Computed values

Crystal; Case; Theory; Remark; Result
bond-breaking step H2O* → OH* + H* on iodine-precovered molybdenum (321), 6.3 I nm⁻²; simulation cell of 1.11 nm² in the surface plane; rev-vdW-DF2; "this method missed its lab check on clean surfaces' barriers; any barrier to entering the layer is left out"; transition-state energy referenced to the vapor-phase reactant -0.17 eV
the reaction Ir(EtCp)(cod)* → Ir(EtCp)* + cod* on Ir(211) precovered with 7.7 NH per nm²; 1.82 nm² cell, cod: 1,5-cyclooctadiene; rev-vdW-DF2; "this method missed its lab check on clean surfaces' barriers; the path may rise further; only an estimate, as no saddle converged"; transition-state energy referenced to the vapor-phase reactant 1.31 eV
the reaction CH3CH2OH* → CH2CH2OH* + H* on Ru(0001) precovered with 1.9 (MeCp) per nm²; 1.59 nm² cell; optB88-vdW//rev-vdW-DF2; "the same calculation in rev-vdW-DF2 missed its lab check on clean surfaces' barriers; any barrier to entering the layer is left out"; transition-state energy referenced to the vapor-phase reactant 0.21 eV
surface reaction SiH3CH3* → CH3* + SiH3* over Si-terminated tetragonal MoSi2(112) pre-covered by 12.1 O atoms per square nanometre; simulation cell of 1.24 nm² in the surface plane; RPBE//rev-vdW-DF2; "the layer has a lower arrangement that the search missed; the surface itself rearranges; may include a further rebuilding of the surface; only an estimate, as no saddle converged"; transition-state energy referenced to the vapor-phase reactant 1.73 eV
reaction Rh(acac)(cod)* → Rh(cyclo[CH2CH2CHCHCH2CHCHCH])(acac)* + H* on Rh(211) precovered with 11.2 B per nm²; 1.78 nm² cell, acac: acetylacetonate, cod: 1,5-cyclooctadiene; optB88-vdW//rev-vdW-DF2; "the same calculation in rev-vdW-DF2 missed its lab check on clean surfaces' barriers; the barrier may be far too high, as the path may not begin at the reactant's lowest pose"; transition-state energy referenced to the vapor-phase reactant -2.00 eV
reaction Ti(N(CH3)2)2Cl2* → Ti(N(CH3)2)2Cl* + Cl* on Si-terminated C54-TiSi2(111) precovered with 17.6 Ti per nm²; simulation cell of 1.36 nm² in the surface plane; rev-vdW-DF2; "this method missed its lab check on clean surfaces' barriers; the program warned about an electronic state"; "transition-state energy referenced to the vapor-phase reactant -4.40 eV; difference in gas-referenced transition-state energy between the covered and clean surfaces (covered − clean) -3.52 eV"